First-principles data

With rev-vdW-DF2, we obtain for tBuCOOH adsorbed on bare Mo(110) (adsorbed as the whole molecule, 0.89 per square nanometre) a length of the shortest adsorbate-to-surface C-Mo bond of 2.18 Å.